Formula & Symmetry & Case & Functional & Remark & Surface energy [J/m²] \\
\hline
RuPt3(110) slab & No. 123 & 5.8 Å thick film & HSE06 & doubtful: it includes the strain energy of another functional's geometry & 2.4 \\
Zr2Ti3Ge4(010) slab & No. 14 & 13.8 Å thick film & HSEsol & doubtful: it includes the strain energy of another functional's geometry & 2.4 \\
Ge5SSe3Te & R3m & (11-20) surface, 5.9 Å film & PBEsol & - & 0.4 \\
MgCoAs(010) slab & No. 62 & 3.9 Å thick film & HSE06 & doubtful: it includes the strain energy of another functional's geometry & 1.1 \\
SrIrCoB2(100) slab & No. 119 & 3.7 Å thick film & HSE06 & doubtful: it includes the strain energy of another functional's geometry & 1.9 \\
MoRu3Al2(110) slab & No. 123 & 8.4 Å thick film & MACE-MPA-0 (machine-learned potential) & - & 2.4 \\
MgHf2Ni2(100) slab & No. 127 & 10.8 Å thick film & r2SCAN+rVV10 & - & 2.3 \\
CsBC2F8(010) slab & No. 11 & 3.8 Å thick film & PBEsol & - & 0.1 \\